First-principles data

transition-state theory on r²SCAN+rVV10 (no better than guessing on published processes) run on bare Ru(0001) versus amorphous SiO2 with 4.1 OH per nm², initial uptake of MoCl5 after the inhibitor butylphosphonic acid (100 Pa; a full layer wherever it stays), precursor at 10 Pa (remark: this method missed its lab check on sticking probabilities; first steps on ideal surfaces, not a film's selectivity; one patch of a glass that a learned potential made; the limits are for a further step that takes 1 s or no time; the slab has a lower form; this approach missed its lab check on selectivity; uptake on SiO2 is rough) finished: log10 uptake-rate ratio, Ru(0001) over SiO₂, at 250 °C (lower bound) = -24.7, maximum log10 ratio of uptake rates, Ru(0001) over SiO₂, at 250 °C (upper bound) = 4.6